{"formula": "half-Heusler TiPtGe", "sg": "F-43m", "case": "+2% uniaxial strain along [001], other dimensions held", "xc": "SOGGA11", "minimum optical phonon frequency ω_min at the Γ point (imaginary modes negative) [1/cm]": 185.7}
{"formula": "CuAu-I-type IrMn", "case": "uniaxial [001] strain of +0.75%", "xc": "r2SCAN", "magnetization M [μB/atom]": 0.00}
{"formula": "SrLaAg₂Ge₂ (strontium lanthanum silver germanide)", "sg": "P3̄m1", "xc": "PBEsol", "formation enthalpy [eV atom⁻¹]": -0.57}
{"formula": "Cd₃S₃Te₂Zn₂", "sg": "C2", "xc": "r2SCAN", "formation enthalpy [eV atom⁻¹]": -0.72}
{"formula": "RbMoF₆ (rubidium molybdenum fluoride)", "sg": "R3̄", "xc": "PET-OMat-S (machine-learned potential)", "minimum optical phonon frequency ω_min at the Γ point (imaginary modes negative) [1/cm]": 61.70}
{"formula": "Ba₃OS₂", "sg": "P3̄m1", "xc": "HSE06", "cell volume per atom [Å^3/atom]": 28.5}
{"formula": "NaScTe₂ (sodium scandium telluride)", "sg": "P3̄m1", "xc": "PET-OMAD-S (machine-learned potential)", "remark": "without LO-TO splitting", "highest Γ-point phonon frequency [1/cm]": 252}
{"formula": "intermetallic RuCuAl₂", "sg": "P6₃mc", "xc": "LAK", "remark": "doubtful", "DOS near E_F (about ±0.2 eV) [states/eV per atom]": 0.439}
{"formula": "HgBe4STe4", "sg": "R3m", "xc": "r2SCAN", "remark": "without LO-TO splitting", "highest Γ-point phonon frequency [1/cm]": 590}
{"formula": "α-tin", "sg": "Fd3̄m", "case": "ε_biax = +1% in the (111) plane", "xc": "PBEsol", "DOS near E_F (about ±0.2 eV) [states/eV per atom]": 0.080, "E_strained − E_unstrained [meV atom⁻¹]": 1.462, "average in-plane stress (tensile positive) [GPa]": 0.800}
{"formula": "intermetallic Cu₃Au₂Sn", "sg": "C2/m", "xc": "HSE06", "cell volume per atom [Å^3/atom]": 15.8}
{"formula": "NiSn", "sg": "P63/mmc", "case": "-0.75% uniaxial strain along [0001]", "xc": "LDA (VWN)", "theoretical bandgap [eV]": 0.00}
{"formula": "intermetallic V₂Pt₃Zn", "sg": "P4/mmm", "case": "uniaxial [001] strain of +1.5%", "xc": "PBEsol", "cell volume per atom [Å^3/atom]": 14.0}
{"formula": "NiCoGe4", "sg": "Cmmm", "xc": "LDA", "DOS near E_F (about ±0.4 eV) [states/eV per atom]": 0.411}
{"formula": "ZnPdAu6", "sg": "I4/mmm", "xc": "r2SCAN", "crystallographic density D_x [g/cm^3]": 16.79, "mean nearest-neighbor separation [Å]": 2.820, "unit cell dimension a [Å]": 4.038, "unit cell dimension c [Å]": 16.42, "mean bond length between the Zn site and its 12 nearest neighbours [Å]": 2.823}
{"formula": "intermetallic Ti₂RuNiAl₂", "sg": "P6̄m2", "xc": "OFR2", "formation enthalpy [eV atom⁻¹]": -0.51}
{"formula": "BiORbTe", "sg": "R3m", "xc": "r2SCAN+rVV10", "electron effective mass [m_e]": 0.28}
{"formula": "Pb₂AlTaO₆ (lead aluminum tantalum oxide)", "sg": "Fm3̄m", "case": "ε_biax = -1% in the (001) plane", "xc": "PBEsol", "E_strained − E_unstrained [meV atom⁻¹]": 2.598, "average in-plane stress (tensile positive) [GPa]": -3.283}
{"formula": "RbFeF₆ (rubidium iron fluoride)", "sg": "R3̄m", "xc": "MGGAC", "magnetization M [μB/atom]": 0.37}
{"formula": "BaFeRhP₂ (barium iron rhodium phosphide)", "sg": "I4̄m2", "case": "uniaxial [001] strain of +0.5%", "xc": "HSE06", "theoretical bandgap [eV]": 0.00}
{"formula": "ordered Ga₀.₅Al₀.₅P", "sg": "P4̄m2", "xc": "PBEsol", "cell volume per atom [Å^3/atom]": 20.3}
{"formula": "intermetallic MgIr₂Sn₂", "sg": "P3̄m1", "case": "ε_biax = +0.75% in the (112̄0) plane", "xc": "PBEsol", "minimum optical phonon frequency ω_min at the Γ point (imaginary modes negative) [1/cm]": 73.79}
{"formula": "BBaBrO₃Pb", "sg": "P3", "xc": "MACE-MPA-0 (machine-learned potential)", "cell volume per atom [Å^3/atom]": 24.9}
{"formula": "AgMn₂InTe₄ (silver manganese indium telluride)", "sg": "I4̄2m", "case": "under biaxial strain of +1.5% in the (001) plane, other dimensions fixed", "xc": "HSE06", "magnetization M [μB/atom]": 0.00}